First-principles data

Formula	Space group	measured	Method	Result
Zr3GeSi2N8	Pm	-	PBE	ρ_calc 4.348 g/cc; mean NN distance 1.855 angstrom; cell parameter a 8.028 angstrom; cell parameter along the b axis 3.218 angstrom; c-axis length 8.435 angstrom; lattice angle β of the conventional cell 115.6 deg
Na2Li2SeS3	P3m1	-	PBE	ρ_calc 2.378 g/cc; mean NN distance 2.514 angstrom; cell parameter a 4.317 angstrom; c-axis length 10.17 angstrom; mean S NN distance 2.230 angstrom; mean Se NN distance 2.309 angstrom
monoclinic Zn3GaBN4	Cc, No. 9	-	PBEsol	ρ_calc 4.976 g/cc; mean NN distance 1.754 angstrom; cell parameter a 13.61 angstrom; cell parameter along the b axis 6.174 angstrom; c-axis length 5.310 angstrom; lattice angle β of the conventional cell 95.67 deg
hexagonal CaZn2Pd3	P6/mmm, No. 191	-	PBE	ρ_calc 7.438 g/cc; mean NN distance 2.687 angstrom; cell parameter a 5.618 angstrom; c-axis length 4.003 angstrom; mean interatomic distance between palladium and its 6 nearest neighbouring atoms 2.654 angstrom; mean interatomic distance between zinc and its 6 nearest neighbouring atoms 2.576 angstrom
Cs2SnPbF6	P4/mmm	-	PBEsol	ρ_calc 5.452 g/cc; mean NN distance 2.554 angstrom; mean interatomic distance between lead and its 6 nearest neighbouring atoms 2.403 angstrom; mean interatomic distance between tin and its 6 nearest neighbouring atoms 2.351 angstrom
orthorhombic Pb2SO	Pmc21, No. 26	-	rVV10	ρ_calc 7.644 g/cc; mean NN distance 2.506 angstrom; cell parameter a 5.465 angstrom; cell parameter along the b axis 5.934 angstrom; c-axis length 6.195 angstrom; mean interatomic distance between oxygen and its 4 nearest neighbouring atoms 2.556 angstrom
A15 Nb3Sn	-	density 8.92 g/cm³, a = 5.29 Å (A15, annealed at 1200 C)	r2SCAN	ρ_calc 8.853 g/cc; mean NN distance 2.729 angstrom; cell parameter a 5.303 angstrom; mean interatomic distance between tin and its 12 nearest neighbouring atoms 2.964 angstrom
trigonal Na6S5O	P31m, No. 157	-	PBEsol	ρ_calc 2.093 g/cc; mean NN distance 2.266 angstrom; cell parameter a 7.429 angstrom; c-axis length 5.217 angstrom; mean O NN distance 1.714 angstrom; mean S NN distance 2.042 angstrom
rhombohedral YCoO3	R-3c, No. 167	-	LDA	ρ_calc 6.719 g/cc; mean NN distance 1.942 angstrom; cell parameter a 5.287 angstrom; c-axis length 12.00 angstrom; mean interatomic distance between yttrium and its 9 nearest neighbouring atoms 2.433 angstrom
Si3GeO8	C2	-	PBEsol	ρ_calc 2.668 g/cc; mean NN distance 1.633 angstrom; cell parameter a 7.115 angstrom; cell parameter along the b axis 7.110 angstrom; c-axis length 7.011 angstrom; lattice angle β of the conventional cell 90.26 deg
monoclinic ZrTiO4	P21, No. 4	ZrTiO4 (orthorhombic, Pbcn): density 5.15 g/cm³ (theoretical density from unit cell)	PBE	ρ_calc 5.120 g/cc; mean NN distance 1.994 angstrom; cell parameter a 5.030 angstrom; cell parameter along the b axis 5.091 angstrom; c-axis length 5.215 angstrom; lattice angle β of the conventional cell 99.40 deg
cubic CuRh2O4	-	-	PBEsol	ρ_calc 7.284 g/cc; mean NN distance 2.007 angstrom; cell parameter a 8.471 angstrom; mean interatomic distance between copper and its 4 nearest neighbouring atoms 1.998 angstrom
Ag2InGaTe4	I-4	-	PBEsol	ρ_calc 6.021 g/cc; mean NN distance 2.688 angstrom; cell parameter a 6.346 angstrom; c-axis length 12.47 angstrom; mean interatomic distance between indium and its 4 nearest neighbouring atoms 2.807 angstrom; mean interatomic distance between gallium and its 4 nearest neighbouring atoms 2.642 angstrom
Zn2SnGeP4	I-4	-	PBEsol	ρ_calc 4.411 g/cc; mean NN distance 2.367 angstrom; cell parameter a 5.524 angstrom; c-axis length 11.01 angstrom; mean interatomic distance between tin and its 4 nearest neighbouring atoms 2.506 angstrom; mean interatomic distance between germanium and its 4 nearest neighbouring atoms 2.342 angstrom
rhombohedral ScInO3	R3c, No. 161	-	PBE	ρ_calc 5.488 g/cc; mean NN distance 2.091 angstrom; cell parameter a 5.459 angstrom; c-axis length 14.62 angstrom; mean interatomic distance between indium and its 6 nearest neighbouring atoms 2.224 angstrom; mean interatomic distance between scandium and its 6 nearest neighbouring atoms 2.148 angstrom
Zn2TeSe	P-4m2	-	PBE	ρ_calc 5.286 g/cc; mean NN distance 2.553 angstrom; mean interatomic distance between tellurium and its 4 nearest neighbouring atoms 2.643 angstrom; mean interatomic distance between selenium and its 4 nearest neighbouring atoms 2.523 angstrom
orthorhombic ZrSc3B2C4	Amm2, No. 38	-	r2SCAN	ρ_calc 4.124 g/cc; mean NN distance 1.784 angstrom; cell parameter a 4.726 angstrom; cell parameter along the b axis 4.724 angstrom; c-axis length 10.67 angstrom; mean interatomic distance between scandium and its 5 nearest neighbouring atoms 2.339 angstrom
TaNb3P4	C2	-	PBEsol	ρ_calc 7.807 g/cc; mean NN distance 2.514 angstrom; cell parameter a 4.692 angstrom; cell parameter along the b axis 11.28 angstrom; c-axis length 4.692 angstrom; lattice angle β of the conventional cell 90.09 deg
Ta3Nb4VC5N3	Cm	-	r2SCAN	ρ_calc 10.08 g/cc; mean NN distance 2.189 angstrom; cell parameter a 16.52 angstrom; cell parameter along the b axis 2.993 angstrom; c-axis length 7.688 angstrom; lattice angle β of the conventional cell 112.3 deg
triclinic Ga8Al2AsP3Sb6	P1, No. 1	-	PBE	ρ_calc 4.770 g/cc; mean NN distance 2.518 angstrom; cell parameter a 7.268 angstrom; cell parameter along the b axis 8.422 angstrom; c-axis length 9.405 angstrom; mean interatomic distance between arsenic and its 4 nearest neighbouring atoms 2.525 angstrom
monoclinic MnCo3Pt2Ni2	C2/m, No. 12	-	PBEsol	ρ_calc 12.78 g/cc; mean NN distance 2.543 angstrom; cell parameter a 8.870 angstrom; cell parameter along the b axis 5.188 angstrom; c-axis length 5.087 angstrom; lattice angle β of the conventional cell 124.9 deg
tetragonal HfZrNb2O8	I-42m, No. 121	-	PBEsol	ρ_calc 7.601 g/cc; mean NN distance 2.051 angstrom; cell parameter a 5.023 angstrom; c-axis length 10.10 angstrom; mean interatomic distance between zirconium and its 4 nearest neighbouring atoms 2.075 angstrom; mean interatomic distance between hafnium and its 4 nearest neighbouring atoms 2.058 angstrom
monoclinic KNa5Sb2O8	P2, No. 3	-	PBEsol	ρ_calc 4.212 g/cc; mean NN distance 2.137 angstrom; cell parameter a 5.490 angstrom; cell parameter along the b axis 6.721 angstrom; c-axis length 6.007 angstrom; lattice angle β of the conventional cell 110.8 deg
cubic Sn3Ge4C	P-43m, No. 215	-	PBEsol	ρ_calc 5.787 g/cc; mean NN distance 2.301 angstrom; cell parameter a 5.739 angstrom; mean C NN distance 2.098 angstrom; mean Ge NN distance 2.098 angstrom
orthorhombic ZrSnGeSiO8	Imm2, No. 44	-	PBEsol	ρ_calc 5.752 g/cc; mean NN distance 1.864 angstrom; cell parameter a 6.451 angstrom; cell parameter along the b axis 6.481 angstrom; c-axis length 6.059 angstrom; mean interatomic distance between tin and its 6 nearest neighbouring atoms 2.056 angstrom
Fe6Sn3Si2Ge	P-6m2	-	PBEsol	ρ_calc 7.558 g/cc; mean NN distance 2.450 angstrom; cell parameter a 5.048 angstrom; c-axis length 8.162 angstrom; mean interatomic distance between germanium and its 6 nearest neighbouring atoms 2.525 angstrom; mean interatomic distance between silicon and its 6 nearest neighbouring atoms 2.463 angstrom
tetragonal Zr2SnGeO8	I-42m, No. 121	-	PBE	ρ_calc 6.164 g/cc; mean NN distance 1.965 angstrom; cell parameter a 5.050 angstrom; c-axis length 10.60 angstrom; mean interatomic distance between zirconium and its 4 nearest neighbouring atoms 2.059 angstrom; mean interatomic distance between tin and its 4 nearest neighbouring atoms 2.201 angstrom
orthorhombic Ba2Sr3CdO6	Pmm2, No. 25	-	PBEsol	ρ_calc 5.919 g/cc; mean NN distance 2.507 angstrom; cell parameter a 3.647 angstrom; cell parameter along the b axis 5.231 angstrom; c-axis length 10.97 angstrom; mean interatomic distance between strontium and its 6 nearest neighbouring atoms 2.578 angstrom
cubic FeSc2S4	Fd-3m, No. 227	a = 10.53 Å (spinel)	PBE	ρ_calc 3.150 g/cc; mean NN distance 2.410 angstrom; cell parameter a 10.49 angstrom; mean interatomic distance between scandium and its 6 nearest neighbouring atoms 2.585 angstrom
orthorhombic Ni4Pt2Si3	Amm2, No. 38	-	PBE	ρ_calc 10.25 g/cc; mean NN distance 2.340 angstrom; cell parameter a 3.320 angstrom; cell parameter along the b axis 11.06 angstrom; c-axis length 6.258 angstrom; mean interatomic distance between nickel and its 4 nearest neighbouring atoms 2.416 angstrom
GaTe	I4/mcm	GaTe (monoclinic, C2/m): density 5.44 g/cm³	PBEsol	ρ_calc 6.233 g/cc; mean NN distance 2.812 angstrom; cell parameter a 7.981 angstrom; c-axis length 6.603 angstrom; mean interatomic distance between gallium and its 4 nearest neighbouring atoms 2.989 angstrom
rhombohedral InAl2N3	R3, No. 146	-	PBE	ρ_calc 4.740 g/cc; mean NN distance 1.943 angstrom; cell parameter a 5.665 angstrom; c-axis length 15.94 angstrom; mean interatomic distance between indium and its 4 nearest neighbouring atoms 2.134 angstrom